DFT results

Crystal & System & Functional & Remark & Result \\
\hline
isolated HfO2(011) slab of 2 cation layers cleaved from the bulk polar orthorhombic Pmn21 phase & Miller indices based on a 3.4 × 5.1 × 3.8 Å unit cell, unpassivated, surfaces named according to the polarization before relaxation & one-shot HSE06 on r²SCAN+rVV10 orbitals and geometries & not checked against measurements; the film left that phase as it relaxed, and what it became depends on the search & surface excess energy per unit area relative to the parent crystal, averaged over both sides 0.950 J/m²; energy above the bulk monoclinic (P21/c) polymorph 780.0 meV per cation \\
the reaction AlCl2* → AlCl* + Cl* on Al-terminated θ-CuAl2(001) & - & harmonic transition-state theory on RPBE//rev-vdW-DF2 & - & log10(k_f/s⁻¹) at 200 °C 9.3; log10(k_f/s⁻¹) at 300 °C 9.9; log10(k_f/s⁻¹) at 400 °C 10.4; log10 of the reverse rate constant in s⁻¹ at 300 °C, per site at unit coverages 11.9 \\
intermediate in the aqueous oxidation of the Si-H bond of SiH2(GeH3)-H (a cluster model of SiGe) by H2O2 & 3 further explicit waters, etchant at 1 mol/L, multistep oxidation; at this point: adduct & B3LYP-D4/C-PCM & - & silicon–hydrogen separation along the bond to the leaving group 1.546 Å; length of the new Si-O bond 2.032 Å; angle between the newly formed bond and the leaving-group bond 176 degrees \\
wurtzite AlN with In on 25% of the cation sites & stress-free, one quasi-random Al36In12N48 cell & DFT-LDA & the same calculation in r2SCAN+rVV10 missed its lab check & basal-plane high-frequency permittivity ε_∞,11, 3 ∥ c 5.10; high-frequency dielectric constant parallel to the c axis 5.34 \\
surface-bound CH2CCH2 on silicon-terminated tetragonal WSi2(112) & - & r²SCAN+rVV10//rev-vdW-DF2 & the same calculation in rev-vdW-DF2 missed its lab check & binding energy to the surface (negative if bound) -2.21 eV; formation energy referenced to gas-phase CH4 and H2 2.99 eV \\
gas-phase reaction MoO2(Me-amd)2 + H2 → MoO2H(Me-amd) + HMe-amd & Me-amd: N,N'-dimethylacetamidinato & ωB97M(2)//PBE0-D3(BJ) & not checked against measurements & one-step activation enthalpy at 298 K relative to the separated reactants 115.8 kJ mol⁻¹ \\
Si(111), with one H on each top Si atom & etch step (*Si)3SiH + HF(g) + NH3(g) → (*Si)3SiF + H2(g) + NH3(g) (HF replacing H, with NH3 as the proton's relay), 1.15 nm² cell & r²SCAN+rVV10 & - & lower bound on ν‡, the imaginary frequency at the saddle point 239 cm^-1 \\
the aqueous reaction B(NH2)2(NHB(OH)2) + H3PO4 → B(NH2)3 + P(O)(OH)2(OB(OH)2) & undissociated molecules at 1 mol/L in pure water, no explicit solvent & ωB97M-V/SMD//B3LYP-D4 & checked against only a few measurements & Gibbs free energy of reaction at 25 °C -19.2 kJ mol⁻¹; ΔE_rxn (electronic) -11.5 kJ mol⁻¹ \\
polar orthorhombic (Pca21) ZrO2 with La on 6.25% of the cation sites and H on 3.12% of the anion sites & unstressed, one Zr30La2O62H2 special quasi-random structure, single-domain, long axis labelled 1, positive 3 along the polarization relative to the fluorite parent phase & DFT (r2SCAN) & not checked against measurements & stiffness coefficient C11 322 GPa; stiffness coefficient C22 360 GPa; stiffness coefficient C33 354 GPa; stiffness coefficient C23 122 GPa; stiffness coefficient C13 96 GPa; stiffness coefficient C12 126 GPa \\
a free-standing (100) film of 6 cation layers cut from antipolar orthorhombic (Pbca) ZrO2 & indexed on a 10.1 × 5.3 × 5.1 Å cell, with 2 H2O taken up on each face per 27 Å² cell & r²SCAN+rVV10 & not checked against measurements & average bond length d_avg in cation layer 1 from the surface (mean of both sides of the slab) 2.138 Å; average bond length d_avg in cation layer 2 from the surface (mean of both sides of the slab) 2.151 Å; average bond length d_avg in cation layer 3 from the surface (mean of both sides of the slab) 2.150 Å \\
a-InGaZnO4 & Zn atom (bonded to 5 O at 1.97 to 2.20 Å), pristine structure from quench run 3 & HSE06 on r²SCAN geometries & such values missed their lab check; a learned potential made the glass; the sign means little, as η is near 1 & C_Q(⁶⁷Zn) 10.5 MHz \\
O_i in a-In-Ga-Zn-O (In:Ga:Zn = 2:1:2) & at a site where it rests at charge 0 as a peroxide ion, with O bonded to Ga at 1.88 Å, Zn at 2.01 Å, and O bonded to In at 2.12 Å, Zn at 2.16 Å, In at 2.50 Å, Fermi level at the conduction band minimum, against ½O2 & HISS & a learned potential made the glass; not checked against measurements, and a related check on crystals missed; one site in one model & charged-state formation energy (q = 0) 0.88 eV; charged-state formation energy (q = -2) -1.44 eV \\